GFN1-xTB (tight binding) gives Ge2Si2C (R3m) (+1.2% biaxial strain in the (0001) plane) a V/N of 18 Å^3/atom.
LDA predicts that Y2Cu2Te (P-6m2) has a formation energy per atom of -0.7 eV per atom.
r²SCAN gives Ir3Ga2Al (No. 123) (+0.75% isotropic strain within the (001) plane) (remark: without LO-TO splitting) a maximum zone-center phonon frequency (no LO-TO splitting) of 367 cm^-1.
PET-OMAD-S (machine-learned potential) gives ordered Hg0.25Zn0.75Te (No. 25) a formation energy per atom of -0.3 eV per atom.
WC predicts that InSH (No. 187) (at the lattice parameters of ScSH) has an electronic DOS in a window of about ±0.2 eV centered on the Fermi energy of 0.290 states/eV per atom and a mean magnitude of the group velocity on the Fermi surface of 5.697 10⁵ m/s.
HSE06 predicts that SrP (No. 12) (remark: doubtful) has a calculated minimum vertical band gap of 0.462 eV.
SCAN+rVV10 predicts that AgAlTe2 (Pmn21) (-0.8% biaxial strain in the (100) plane) has a calculated band-gap energy of 0.2 eV. Experiment gives unstrained AgAlTe2 (chalcopyrite, I-42d) a band gap of 2.35 eV.
GFN1-xTB (tight binding) predicts that B2NP (P3m1) (at 8 GPa) has a V/N of 9 Å^3/atom.